{"compound": "rhombohedral KSn₂Sb₂", "space_group": "R-3m, no. 166", "method": "r²SCAN", "theoretical density [g/cc]": 5.08, "E_coh per atom [eV atom⁻¹]": 2.73, "total density of states (TDOS) at EF [per eV per atom]": 0.431}
{"compound": "hexagonal Co₂TaAl", "space_group": "P6₃/mmc, no. 194", "method": "r²SCAN", "theoretical density [g/cc]": 10.01, "formation energy with respect to competing phases [meV/atom]": 183, "E_coh per atom [eV atom⁻¹]": 5.57, "total density of states (TDOS) at EF [per eV per atom]": 0.11}
{"compound": "orthorhombic BiAuO₂", "space_group": "Immm, no. 71", "system": "neutral vacant Bi site", "method": "r²SCAN", "change in total supercell magnetisation on introducing a vacancy [Bohr magnetons]": 0.00}
{"compound": "monoclinic GeSi₁₉C₂₀", "space_group": "Pm, no. 6", "method": "r2SCAN+rVV10", "volume [Å³/atom]": 10.4}
{"compound": "trigonal LaO", "space_group": "P3m1, no. 156", "method": "r2SCAN+rVV10", "theoretical density [g/cc]": 6.29, "E_coh per atom [eV atom⁻¹]": 6.55, "total density of states (TDOS) at EF [per eV per atom]": 0.348}
{"compound": "Gd2S3", "space_group": "Pnma", "method": "HSE", "calculated band gap [eV]": 1.53, "measured": "Gd2S3 (phase not stated): band gap = 2.55 eV"}
{"compound": "cubic Ca₆SnO₈", "space_group": "Fm-3m, no. 225", "method": "r²SCAN", "electronic part of the relative permittivity at the r²SCAN level": 3.34}
{"compound": "Ti3Nb2O10", "space_group": "P42/mnm", "method": "r2SCAN+U", "enthalpy of formation [eV atom⁻¹]": -3.15}
{"compound": "rhombohedral Cs₂Nd₂Se₃S(10-14) surface", "space_group": "R-3m, no. 166", "method": "r2SCAN+rVV10", "surface energy γ [J/m2]": 0.80}
{"compound": "rhombohedral ScNb₂C₂", "space_group": "R-3m, no. 166", "method": "r²SCAN", "enthalpy of formation [eV atom⁻¹]": -0.66}
{"compound": "orthorhombic TaFeAl", "space_group": "Cmcm, no. 63", "method": "r²SCAN", "√⟨v_F²⟩ [10⁵ m/s]": 1.57, "a-axis plasma energy ħω_p [eV]": 1.51, "ħω_p,b [eV]": 1.83, "Drude plasma frequency for E ∥ c [eV]": 1.56}
{"compound": "monoclinic Ca₉Si₄O₁₆(O₂)", "space_group": "P2₁/c, no. 14", "method": "r²SCAN", "stabilisation energy of the self-trapped hole relative to the delocalised hole [eV]": 1.54, "depth of the hole polaron level [eV]": 2.98, "STH level depth on oxygen [eV]": 2.98}
{"compound": "orthorhombic Na₂Zn₂Al₇P₉", "space_group": "Imm2, no. 44", "method": "LAK", "volume [Å³/atom]": 21.0}
{"compound": "orthorhombic NiAsSe(100) surface", "space_group": "Pmn2₁, no. 31", "system": "treated as non-magnetic", "method": "r2SCAN+rVV10", "WF [eV]": 5.11}
{"compound": "monoclinic AlAsS₃", "space_group": "C2/m, no. 12", "method": "r2SCAN+rVV10", "volume [Å³/atom]": 21.6}
{"compound": "rhombohedral KNbO3", "space_group": "R3m", "method": "r²SCAN", "net magnetic moment μ [μB per atom]": 0.00}
{"compound": "rhombohedral NiMnFeNbO₆", "space_group": "R3, no. 146", "method": "r2SCAN+rVV10", "enthalpy of formation [eV atom⁻¹]": -2.13}
{"compound": "IrCuAl2", "space_group": "Fm-3m", "method": "r2SCAN+rVV10", "modulus of elasticity in shear [GPa]": 60, "Young's modulus E [GPa]": 163}
{"compound": "Hf2W3Re", "space_group": "R-3m", "system": "(10-14) surface", "method": "r²SCAN", "surface energy γ [J/m2]": 3.34}
{"compound": "Re2B3", "space_group": "P-3m1", "method": "GGA-PBEsol", "volume [Å³/atom]": 9.5}
{"compound": "Sc4GeSe3", "space_group": "I4/mmm", "method": "r²SCAN", "enthalpy of formation [eV atom⁻¹]": -1.66}
{"compound": "triclinic MoSi₇Se₈S₇F", "space_group": "P1, no. 1", "method": "a learned potential, harmonic, on a structure that the potential relaxed and DFT didn't", "lowest Γ-point optical phonon frequency from a machine-learned potential (negative if imaginary) [1/cm]": 53, "maximum phonon frequency at Γ from a machine-learned interatomic potential (no NAC) [1/cm]": 707, "lowest cell-doubling zone-boundary phonon frequency (MLIP, imaginary modes shown as negative) [1/cm]": 20, "imaginary soft-mode frequency from an ML potential (most negative value, 0 if none) [1/cm]": 0, "highest phonon wavenumber calculated with a machine-learning force field [1/cm]": 709, "first moment of the normalised phonon DOS from a machine-learned potential [1/cm]": 262}
{"compound": "rhombohedral Ca₁₅Sn₁₆RuO₄₈", "space_group": "R3, no. 146", "method": "the Bethe-Salpeter equation (on r2SCAN's bands)", "Eb^BSE (lowest singlet exciton) [eV]": 1.543, "E(S1) − E(T1) [meV]": 519.1}
{"compound": "monoclinic InAlF₄", "space_group": "C2/c, no. 15", "method": "DD-r2SCANH with spin-orbit coupling", "DD-r²SCANH Eg(min. direct) − Eg(fundamental) [eV]": 0.53}